Calculations on monoclinic Mo₄Nb₃Ti₄ (C2/m) with DFT (r2SCAN) yield a Ti 3d orbital occupancy per atom of 2.8, an E_F-referenced center of mass of the occupied Ti 3d partial DOS of -1.40 eV, a Nb 4d orbital occupancy per atom of 4.3, an E_F-referenced center of mass of the occupied Nb 4d partial DOS of -1.95 eV, a Mo 4d orbital occupancy per atom of 5.4 and an E_F-referenced center of mass of the occupied Mo 4d partial DOS of -1.93 eV. With r2SCAN+rVV10, we obtain for monoclinic C₂₃H₁₄N₂ (P2₁) a C 2p orbital occupancy per atom of 2.7, a normalized first moment of the occupied C 2p projected density of states about the VBM of -5.56 eV, a H 1s orbital occupancy per atom of 0.7, a normalized first moment of the occupied H 1s projected density of states about the VBM of -6.70 eV, a N 2p orbital occupancy per atom of 3.2 and a normalized first moment of the occupied N 2p projected density of states about the VBM of -5.05 eV. With r2SCAN+rVV10, we obtain for monoclinic C₄H₉ClN₂ (C2/c) a Cl 3p orbital occupancy per atom of 5.7 and a normalized first moment of the occupied Cl 3p projected density of states about the VBM of -0.48 eV. Calculations on triclinic Bi₂MnO₆Y (P1) with r2SCAN+U yield an Y 4d orbital occupancy per atom of 1.2, a normalized first moment of the occupied Y 4d projected density of states about the VBM of -3.42 eV, a Bi 6s orbital occupancy per atom of 1.7, a normalized first moment of the occupied Bi 6s projected density of states about the VBM of -8.60 eV, a Bi 6p orbital occupancy per atom of 1.4 and a normalized first moment of the occupied Bi 6p projected density of states about the VBM of -3.68 eV. Calculations on trigonal Br₆KNaTi (P312) with r2SCAN+rVV10 yield a K 3p orbital occupancy per atom of 6.0, a normalized first moment of the occupied K 3p projected density of states about the VBM of -11.87 eV, a Ti 3d orbital occupancy per atom of 2.5, a Br 4p orbital occupancy per atom of 5.5 and a normalized first moment of the occupied Br 4p projected density of states about the VBM of -1.31 eV. Calculations on monoclinic Ba₂CeCs₃O₆ (C2/m) with DFT (r2SCAN) yield a Cs 5p orbital occupancy per atom of 5.9, an E_F-referenced center of mass of the occupied Cs 5p partial DOS of -7.81 eV, a Ba 5p orbital occupancy per atom of 5.9, an E_F-referenced center of mass of the occupied Ba 5p partial DOS of -10.61 eV, a Ce 5d orbital occupancy per atom of 1.6 and an E_F-referenced center of mass of the occupied Ce 5d partial DOS of -1.59 eV. Calculations on KIrPtGe2 (I-4m2) with DFT (r2SCAN) yield a Ge 4s orbital occupancy per atom of 1.6, an E_F-referenced center of mass of the occupied Ge 4s partial DOS of -8.35 eV, a Ge 4p orbital occupancy per atom of 2.8 and an E_F-referenced center of mass of the occupied Ge 4p partial DOS of -3.24 eV. Calculations on CsCl-type GaNi with DFT (r2SCAN) yield a Ni 3d orbital occupancy per atom of 8.9, an E_F-referenced center of mass of the occupied Ni 3d partial DOS of -2.21 eV, a Ga 4s orbital occupancy per atom of 1.1, an E_F-referenced center of mass of the occupied Ga 4s partial DOS of -7.91 eV, a Ga 4p orbital occupancy per atom of 2.4 and an E_F-referenced center of mass of the occupied Ga 4p partial DOS of -4.82 eV. With DFT (r2SCAN), we obtain for La2Pd4BiAs3 (P-4m2) an As 4p orbital occupancy per atom of 3.6 and an E_F-referenced center of mass of the occupied As 4p partial DOS of -3.65 eV. Calculations on hexagonal PtTaZn (P6̄2m) with DFT (r2SCAN) yield a Ta 5d orbital occupancy per atom of 4.3, an E_F-referenced center of mass of the occupied Ta 5d partial DOS of -3.00 eV, a Pt 5d orbital occupancy per atom of 8.9, an E_F-referenced center of mass of the occupied Pt 5d partial DOS of -4.69 eV, a Zn 3d orbital occupancy per atom of 9.9 and an E_F-referenced center of mass of the occupied Zn 3d partial DOS of -7.93 eV. Calculations on trigonal C₃HfNb₂ (P3̄m1) with DFT (r2SCAN) yield a Hf 5d orbital occupancy per atom of 2.8, a Nb 4d orbital occupancy per atom of 3.8, a C 2p orbital occupancy per atom of 3.3 and an E_F-referenced center of mass of the occupied C 2p partial DOS of -4.14 eV. Calculations on orthorhombic Cs₂MgTe₂ (Ibam) with r2SCAN+rVV10 yield a Cs 5p orbital occupancy per atom of 6.0, a normalized first moment of the occupied Cs 5p projected density of states about the VBM of -8.42 eV, a Te 5s orbital occupancy per atom of 1.9, a normalized first moment of the occupied Te 5s projected density of states about the VBM of -9.65 eV, a Te 5p orbital occupancy per atom of 5.3 and a normalized first moment of the occupied Te 5p projected density of states about the VBM of -1.00 eV.